DFT results

Zr4S7Se in R3m was studied in DFT-PBE, where its C13 equals 17.69 GPa, its C33 equals 84.69 GPa, its C44 equals 24.14 GPa, its Poisson's ratio (Hill) equals 0.225, its speed of sound (longitudinal, polycrystalline) equals 4.406 km s⁻¹ and its transverse wave speed c_T in a polycrystalline solid equals 2.623 km s⁻¹.

orthorhombic PbSi2N4 in Imma was studied in PBE0, where its calculated band gap E_g equals 1.98 eV.

orthorhombic chromium niobate (CrNbO4) in Cmmm (+0.75% strain applied along the [010] axis) was studied in DFT-PBE, where its lattice constant a equals 6.515 Å, its b lattice parameter equals 6.680 Å, its lattice parameter c equals 3.048 Å, its crystallographic density D_x equals 5.229 g/cm^3, its mean distance to the closest neighbouring atom equals 1.994 Å and its distance from niobium to the closest atom in its first coordination shell equals 1.987 Å.

Within DFT-PBEsol, orthorhombic RuCoIrTiSi8 in Pmm2 is found to have a D(E) averaged from about 0.4 eV below to about 0.4 eV above E_F of 0.283 states/eV per atom.

Within DFT-r2SCAN, SrCa3Zn2N4 in Amm2 (remark: doubtful) is found to have a hole effective mass (harmonic mean over directions) of 0.814 mₑ.

Within vdW-DF-C09, BaSrZrTiO6 in Pmm2 (-1.5% uniaxial strain along [001]) (remark: doubtful) is found to have a hole effective mass (harmonic mean over directions) of 1.204 mₑ.

Within DFT (LDA), trigonal LaYTi2O6 in P-3m1 is found to have a crystallographic density D_x of 5.404 g/cm^3, a mean distance to the closest neighbouring atom of 2.015 Å, a lattice constant a of 3.582 Å, a lattice parameter c of 11.60 Å and a mean distance between the titanium site and the 2 closest atoms of 1.909 Å.

orthorhombic ordered Ag2S0.5Se0.5 in Amm2 was studied in HSE03, where its calculated direct gap E_g,dir equals 1.259 eV.

Within DFT-r2SCAN, an atomically thin sheet of ZrSeTe (in-plane strain: -3%, biaxial) is found to have a D(E) averaged from about 0.2 eV below to about 0.2 eV above E_F of 0.213 states/eV per atom, a strain energy E_s of 19.31 meV atom⁻¹ and an average in-plane stress (tensile positive) of -2.230 N/m.

Within PBE+rVV10L, tetragonal InNaO in P4/mmm ((001) biaxial strain, ε = -1.2%) is found to have a D(E) averaged from about 0.2 eV below to about 0.2 eV above E_F of 0.221 states/eV per atom, a mean Fermi speed of 5.577 10⁵ m/s, a strain energy E_s of 1.765 meV atom⁻¹ and an avg. in-plane stress (+ = tension) of -1.211 GPa.

monoclinic TaVMoO8 in Cm (under 10 GPa) was studied in DFT-r2SCAN, where its lattice constant a equals 19.68 Å, its b lattice parameter equals 3.685 Å, its lattice parameter c equals 3.833 Å, its crystallographic density D_x equals 5.448 g/cm^3, its mean distance to the closest neighbouring atom equals 1.780 Å and its distance from oxygen to the closest atom in its first coordination shell equals 1.611 Å.

Within DFT-PBEsol, RbAlO2 in Fd-3m (+1.6% biaxial strain in the (111) plane) (remark: doubtful) is found to have a hole effective mass (harmonic mean over directions) of 1.490 mₑ.

Within DFT-r2SCAN, trigonal molybdenum monocarbide (MoC) in P3m1 ((0001) biaxial strain, ε = -1.5%) (remark: doubtful: the average over energy may be far from the value at the Fermi level itself, and can even change the other way) is found to have a D(E) averaged from about 0.4 eV below to about 0.4 eV above E_F of 0.398 states/eV per atom.

Within PET-OMat-S (machine-learned potential), orthorhombic ordered PbS0.75Se0.25 in Pmmm is found to have a V/N of 27.8 Å^3/atom.

hexagonal tin (Sn) in P6_3/mmc was studied in GFN1-xTB (tight binding), where its arithmetic mean of the Voigt and Reuss shear moduli equals 18.94 GPa, its Hill-averaged Young's modulus equals 51.25 GPa, its C11 equals 84.40 GPa, its C12 equals 46.57 GPa, its C13 equals 42.86 GPa and its C33 equals 90.27 GPa. In experiments on Sn (I41/amd), the shear modulus is 19 GPa (single crystal). In experiments on Sn (β (tetragonal), I41/amd), the Young's modulus is 44 GPa.

Within DFT-PBE, cubic LaIr2 in Fd-3m ((001) biaxial strain, ε = -4.5%) is found to have a crystallographic density D_x of 15.61 g/cm^3, a mean distance to the closest neighbouring atom of 2.772 Å, a distance from iridium to the closest atom in its first coordination shell of 2.612 Å, a longest Ir bond length in the first coordination shell of 2.752 Å and an out-of-plane strain ε_⊥ for the (001) orientation of 5.515 %.

Within PBE+D3(BJ)-ATM, ScInN2 in P4/mmm (+3% uniaxial strain along [001], other dimensions held) is found to have a lowest zone-center optical phonon frequency (negative if imaginary) of 110.0 1/cm.

Within DFT-PBE, rhombohedral manganese(II) oxide (MnO) in R-3m (remark: doubtful: it includes the strain energy of another functional's geometry) is found to have a formation energy of -1.55 eV atom⁻¹. When MnO (manganosite, Fm-3m) is measured, the formation enthalpy is -385.22 kJ/mol (298 K, calorimetry).

monoclinic Ir3Te5Se in Cm ((010) biaxial strain, ε = +1.6%) was studied in PET-MAD-S 1.6 (machine-learned potential), where its V/N equals 24.1 Å^3/atom.

Within DFT-PBE, monoclinic PdNiSi2 in P2_1/m is found to have a mean distance between the Si site and its first-shell neighbors of 2.469 Å.

Within DFT-PBEsol, trigonal In2AlP2As in P3m1 is found to have a transverse wave speed c_T in a polycrystalline solid of 2.757 km s⁻¹ and a θ_D^el of 315.2 K.

orthorhombic W3Mo4 in Fmmm ((001) biaxial strain, ε = -0.8%) was studied in DFT-PBE, where its D(E) averaged from about 0.2 eV below to about 0.2 eV above E_F equals 0.569 states/eV per atom, its strain energy E_s equals 3.252 meV atom⁻¹ and its avg. in-plane stress (+ = tension) equals -3.944 GPa.

NiCuAl2 in P4/mmm (-4.5% biaxial strain in the (110) plane) was studied in MACE-MPA-0 (machine-learned potential) (remark: without LO-TO splitting), where its highest-frequency Γ mode without LO–TO splitting equals 401 1/cm.

orthorhombic Pb2ZrSnO6 in Amm2 ((100) biaxial strain, ε = -3%) was studied in DFT-r2SCAN (remark: doubtful), where its hole effective mass (harmonic mean over directions) equals 1.619 mₑ and its strain energy E_s equals 25.62 meV atom⁻¹.

Within r²SCAN+D3(BJ), orthorhombic Ta2WGe3 in Cmcm is found to have a D(E) averaged from about 0.4 eV below to about 0.4 eV above E_F of 0.593 states/eV per atom.

trigonal GaAl2PAs2 in P3m1 ((0001) biaxial strain, ε = +2.25%) was studied in HSE06@PBE, where its calculated band gap E_g equals 1.40 eV.

Within PBE0, hexagonal B6N5P in P-6m2 is found to have a calculated band gap E_g of 0.95 eV.

Within DFT-PBE, rhombohedral Hg2AsF in R3m (under 1 GPa) is found to have a V/N of 25.8 Å^3/atom.

hexagonal Y2Ni12As7 in P-6 ((0001) biaxial strain, ε = +2%) was studied in PET-OMat-S (machine-learned potential), where its V/N equals 14.1 Å^3/atom.

Mg3Zn2O5 in I4/mmm was studied in SevenNet-l3i5 (machine-learned potential), where its V/N equals 9.9 Å^3/atom.

KCu2BN2 in I4/mmm was studied in DFT (LDA), where its effective mass of electrons equals 0.48 mₑ.

trigonal ScInGaN3 in P3m1 was studied in DFT-PBEsol, where its static relative permittivity equals 46.9.